Calculated properties

Crystal & Symmetry & Theory & Result \\
\hline
Sn2IrZr6 & P-62m & r²SCAN & Sn 5p electron count per atom (filled states) 3.0; centre of gravity of the occupied Sn 5p states with respect to the Fermi energy -2.65 eV \\
MnBaTl2Cl6 & P21/c & r2SCAN+U+rVV10 & Tl 6s electron count per atom (filled states) 2.0; centre of gravity of the occupied Tl 6s states with respect to the top of the valence band -3.16 eV; Tl 6p electron count per atom (filled states) 0.8; Ba 5p electron count per atom (filled states) 6.0; centre of gravity of the occupied Ba 5p states with respect to the top of the valence band -11.38 eV; Mn 3d electron count per atom (filled states) 5.2 \\
Ge4As2Te7 & R-3m & r2SCAN+rVV10 & Ge 4s electron count per atom (filled states) 1.9; centre of gravity of the occupied Ge 4s states with respect to the top of the valence band -7.66 eV; Ge 4p electron count per atom (filled states) 2.2; centre of gravity of the occupied Ge 4p states with respect to the top of the valence band -4.19 eV; As 4s electron count per atom (filled states) 1.9; centre of gravity of the occupied As 4s states with respect to the top of the valence band -11.15 eV \\
BiNbO4 & I41/a & r²SCAN & Bi 6s electron count per atom (filled states) 1.8; centre of gravity of the occupied Bi 6s states with respect to the top of the valence band -7.99 eV; Bi 6p electron count per atom (filled states) 1.1; centre of gravity of the occupied Bi 6p states with respect to the top of the valence band -4.36 eV; Nb 4d electron count per atom (filled states) 2.6; centre of gravity of the occupied Nb 4d states with respect to the top of the valence band -3.90 eV \\
Sr2Pt5B4 & C2/m & r²SCAN & Pt 5d electron count per atom (filled states) 8.9; centre of gravity of the occupied Pt 5d states with respect to the Fermi energy -3.68 eV; B 2p electron count per atom (filled states) 2.7; centre of gravity of the occupied B 2p states with respect to the Fermi energy -4.79 eV \\
Sr3Au4Zn7 & C2/m & r²SCAN & Au 5d electron count per atom (filled states) 9.8; centre of gravity of the occupied Au 5d states with respect to the Fermi energy -4.82 eV; Zn 3d electron count per atom (filled states) 10; centre of gravity of the occupied Zn 3d states with respect to the Fermi energy -7.47 eV \\
Sc2ZrAs2 & P4/mbm & r²SCAN & As 4p electron count per atom (filled states) 3.9; centre of gravity of the occupied As 4p states with respect to the Fermi energy -3.65 eV \\
Ga6Zn5 & C2/m & r²SCAN & Zn 3d electron count per atom (filled states) 10; centre of gravity of the occupied Zn 3d states with respect to the Fermi energy -7.71 eV; Ga 4s electron count per atom (filled states) 1.4; centre of gravity of the occupied Ga 4s states with respect to the Fermi energy -6.04 eV; Ga 4p electron count per atom (filled states) 2.5; centre of gravity of the occupied Ga 4p states with respect to the Fermi energy -3.72 eV \\
HgPtCs2 & P-3m1 & r²SCAN & Cs 5p electron count per atom (filled states) 6.0; centre of gravity of the occupied Cs 5p states with respect to the Fermi energy -10.43 eV; Pt 5d electron count per atom (filled states) 9.5; centre of gravity of the occupied Pt 5d states with respect to the Fermi energy -2.10 eV; Hg 5d electron count per atom (filled states) 9.9; centre of gravity of the occupied Hg 5d states with respect to the Fermi energy -7.60 eV \\
K2Sc2Bi2Se & I4/mmm & r2SCAN+rVV10 & Bi 6p electron count per atom (filled states) 4.2; centre of gravity of the occupied Bi 6p states with respect to the Fermi energy -1.68 eV; Se 4p electron count per atom (filled states) 4.7; centre of gravity of the occupied Se 4p states with respect to the Fermi energy -4.66 eV \\
Zn5Sr & Pnma & r²SCAN & Zn 3d electron count per atom (filled states) 10; centre of gravity of the occupied Zn 3d states with respect to the Fermi energy -7.51 eV \\
V2YTlO8 & I-4m2 & r²SCAN & V 3d electron count per atom (filled states) 2.9; centre of gravity of the occupied V 3d states with respect to the top of the valence band -3.03 eV; O 2p electron count per atom (filled states) 4.8; centre of gravity of the occupied O 2p states with respect to the top of the valence band -1.97 eV \\
Ru3Ti2Y & P4/mmm & r²SCAN & Y 4d electron count per atom (filled states) 2.2; centre of gravity of the occupied Y 4d states with respect to the Fermi energy -2.15 eV; Ti 3d electron count per atom (filled states) 2.7; centre of gravity of the occupied Ti 3d states with respect to the Fermi energy -2.31 eV; Ru 4d electron count per atom (filled states) 7.4; centre of gravity of the occupied Ru 4d states with respect to the Fermi energy -2.31 eV \\
Pu(OH)2Br & P21/m & r2SCAN+U & Pu 6d electron count per atom (filled states) 1.2; centre of gravity of the occupied Pu 6d states with respect to the top of the valence band -4.53 eV; Pu 5f electron count per atom (filled states) 5.2; centre of gravity of the occupied Pu 5f states with respect to the top of the valence band -0.69 eV; O 2p electron count per atom (filled states) 4.9; centre of gravity of the occupied O 2p states with respect to the top of the valence band -4.71 eV \\
LiRu3O8 & P21/c & r²SCAN & Ru 4d electron count per atom (filled states) 5.6; centre of gravity of the occupied Ru 4d states with respect to the top of the valence band -4.41 eV; O 2p electron count per atom (filled states) 4.8; centre of gravity of the occupied O 2p states with respect to the top of the valence band -3.90 eV \\
Rh5CoTa4 & P-1 & r²SCAN & Ta 5d electron count per atom (filled states) 3.8; centre of gravity of the occupied Ta 5d states with respect to the Fermi energy -3.10 eV; Co 3d electron count per atom (filled states) 7.8; centre of gravity of the occupied Co 3d states with respect to the Fermi energy -2.21 eV; Rh 4d electron count per atom (filled states) 8.2; centre of gravity of the occupied Rh 4d states with respect to the Fermi energy -3.32 eV \\